Simulation summary

We ran r²SCAN + Landauer transport on S substituting for Al at the Σ5 (310)[001] symmetric tilt grain boundary in L12 Al3Sc (0.95 solute atoms per nm²) (remark: this method missed its lab check on pure metals' clean boundaries; may not be converged) and found that its specific resistance added to the clean boundary's is 0.33 fΩ m², its specific resistance is 2.12 fΩ m², its mean electron reflection probability is 55.1 % and its Landauer conductance per area is 0.2600 ×10¹⁵ S/m².
We ran LAK + Landauer transport on the C interstitial at the Σ9 (221)[1$\bar{1}$0] symmetric tilt GB of NiAl (CsCl structure) (1.35 solute atoms per nm²) (remark: the same calculation in r2SCAN missed its lab check on pure metals' clean boundaries; a lower structure may exist; may not be converged) and found that its specific resistance added to the clean boundary's is 0 fΩ m², its specific resistance is 1.18 fΩ m², its mean electron reflection probability is 55.5 % and its Landauer conductance per area is 0.4711 ×10¹⁵ S/m².
We ran r²SCAN + Landauer transport on Zn substituting for Co at the Σ11 (113)[1$\bar{1}$0] symmetric tilt grain boundary in fluorite CoSi$_{2}$ (2.13 solute atoms per nm²) (remark: this method missed its lab check on pure metals' clean boundaries; may not be converged) and found that its specific resistance added to the clean boundary's is 0.56 fΩ m², its specific resistance is 2.54 fΩ m², its mean electron reflection probability is 67.1 % and its Landauer conductance per area is 0.2640 ×10¹⁵ S/m².
When interstitial C at the asymmetric 53° grain boundary (12 -10 -2 3)/(-4 -6 10 13) in hcp Ru (site ranked 77 of 123 from the most stable by a learned potential, 0.77 solute atoms per nm²) is calculated with LAK + Landauer transport (remark: the same calculation in r2SCAN missed its lab check on pure metals' clean boundaries), the specific resistance added to the clean boundary's is 0.039 fΩ m², the specific resistance is 0.834 fΩ m², the mean electron reflection probability (incident from the (12 -10 -2 3) grain) is 53.5 %, the mean electron reflection probability (incident from the (-4 -6 10 13) grain) is 60.5 % and the Landauer conductance per area is 0.6832 ×10¹⁵ S/m².
When Co-for-Ni substitution at the (110) twin boundary of MnP-structure NiSi (2.94 solute atoms per nm²) is calculated with PBEsol + Landauer transport (remark: the same calculation in r2SCAN missed its lab check on pure metals' clean boundaries; the solute hardly binds there; the solute's site lies off the boundary plane; may not be converged), the specific resistance added to the clean boundary's is -0.010 fΩ m², the specific resistance is 1.14 fΩ m², the mean electron reflection probability is 41.3 % and the Landauer conductance per area is 0.3620 ×10¹⁵ S/m².
When Al substituting for Ti at the (011) twin boundary in C54 TiSi2 (0.88 solute atoms per nm², with a the shortest axis and c the longest) is calculated with PBEsol + Landauer transport (remark: the same calculation in r2SCAN missed its lab check on pure metals' clean boundaries; may not be converged), the specific resistance added to the clean boundary's is 0.259 fΩ m², the specific resistance is 1.04 fΩ m², the mean electron reflection probability is 38.9 % and the Landauer conductance per area is 0.3734 ×10¹⁵ S/m².
When F at the Σ5 (310)[001] symmetric tilt grain boundary in fcc Ir (substituting for Ir, 4.28 solute atoms per nm²) is calculated with PBEsol + Landauer transport (remark: the same calculation in r2SCAN missed its lab check on pure metals' clean boundaries; the solute changed the boundary's structure; the functionals differ widely on the added resistance; may not be converged), the specific resistance added to the clean boundary's is 0.061 fΩ m², the specific resistance is 0.845 fΩ m², the mean electron reflection probability is 63.5 % and the Landauer conductance per area is 0.7511 ×10¹⁵ S/m².
We ran r²SCAN + Landauer transport on the P-doped Σ9 (221)[1$\bar{1}$0] symmetric tilt grain boundary in fcc Rh (interstitial, 4.62 solute atoms per nm²) (remark: this method missed its lab check on pure metals' clean boundaries; may not be converged) and found that its specific resistance added to the clean boundary's is 0.113 fΩ m², its specific resistance is 0.517 fΩ m², its mean electron reflection probability is 53.9 % and its Landauer conductance per area is 1.041 ×10¹⁵ S/m².
We ran PBEsol + Landauer transport on fluorine at the asymmetric Σ75 (3 $\bar{4}$ 0)/(2 $\bar{1}$1 10) grain boundary with 52.2° misorientation in body-centered cubic tungsten (lowest arrangement found, 2.66 solute atoms per nm²) (remark: the same calculation in r2SCAN missed its lab check on pure metals' clean boundaries; the solute changed the boundary's structure) and found that its specific resistance added to the clean boundary's is 0.090 fΩ m², its specific resistance is 1.56 fΩ m², its mean electron reflection probability (incident from the (3 -4 0) grain) is 58.0 %, its mean electron reflection probability (incident from the (2 -11 10) grain) is 58.5 % and its Landauer conductance per area is 0.3728 ×10¹⁵ S/m².
When substitutional Cl on Al sites at the Σ3 (112)[1$\bar{1}$0] STGB in CsCl-structured RuAl (4.59 solute atoms per nm²) is calculated with r²SCAN + Landauer transport (remark: this method missed its lab check on pure metals' clean boundaries; may not be converged), the specific resistance added to the clean boundary's is 0.733 fΩ m², the specific resistance is 1.39 fΩ m², the mean electron reflection probability is 65.5 % and the Landauer conductance per area is 0.4718 ×10¹⁵ S/m².
We ran PBEsol + Landauer transport on H at the Σ5(001) twist GB in fcc Cu (interstitial, 3.13 solute atoms per nm²) (remark: the same calculation in r2SCAN missed its lab check on pure metals' clean boundaries; may not be converged) and found that its specific resistance added to the clean boundary's is 0.059 fΩ m², its specific resistance is 0.219 fΩ m², its mean electron reflection probability is 19.5 % and its Landauer conductance per area is 0.8930 ×10¹⁵ S/m².
When asymmetric Σ75 boundary between bcc Mo grains with (3 $\bar{4}$ 0) and (2 $\bar{1}$1 10) boundary planes, misorientation 52.2°, with an interstitial O atom (site ranked 58 of 142 from the most stable by a learned potential, 0.67 solute atoms per nm²) is calculated with r²SCAN + Landauer transport (remark: this method missed its lab check on pure metals' clean boundaries; it moved off that site as it relaxed), the specific resistance added to the clean boundary's is 0.021 fΩ m², the specific resistance is 0.965 fΩ m², the mean electron reflection probability (incident from the (3 -4 0) grain) is 53.6 %, the mean electron reflection probability (incident from the (2 -11 10) grain) is 52.8 % and the Landauer conductance per area is 0.5512 ×10¹⁵ S/m².
We ran LAK + Landauer transport on Mo-site P in the (112)[1$\bar{1}$0] symmetric tilt GB of MoSi$_{2}$ (C11b) (4.89 solute atoms per nm²) (remark: the same calculation in r2SCAN missed its lab check on pure metals' clean boundaries; may not be converged; sensitive to the cell, as the crystal has few channels) and found that its specific resistance added to the clean boundary's is 8.1 fΩ m², its specific resistance is 24.5 fΩ m², its mean electron reflection probability is 74.0 % and its Landauer conductance per area is 0.03021 ×10¹⁵ S/m².
When B at an interstitial site of the (101)[010] STGB in θ-CuAl$_{2}$ (4.34 solute atoms per nm²) is calculated with r²SCAN + Landauer transport (remark: this method missed its lab check on pure metals' clean boundaries; a lower structure of the clean boundary exists; the solute changed the boundary's structure; may not be converged), the specific resistance added to the clean boundary's is 0.262 fΩ m², the specific resistance is 0.931 fΩ m², the mean electron reflection probability is 47.6 % and the Landauer conductance per area is 0.5118 ×10¹⁵ S/m².